crystal  symmetry  theory  result
monoclinic CsPO<sub>3</sub>  P2<sub>1</sub>/c  hybrid DFT (HSE06)  computed minimum direct band gap 7.31 eV
In2Ti5N3  R-3m  DFT (r2SCAN)  heat of formation -1.4 eV/atom
orthorhombic Sc<sub>2</sub>Te  Pnma  r²SCAN+rVV10  heat of formation -0.9 eV/atom
Ti6Re5Sn  Immm  DFT (r2SCAN)  ⟨ε<sub>2</sub>^inter⟩ (λ = 800–2500 nm) 40.0; average 700–1350 nm optical absorption per particle volume for a small spherical nanoparticle in water 4.1 μm² per μm³; average 400–700 nm optical absorption per particle volume for a small spherical nanoparticle in water 8.8 μm² per μm³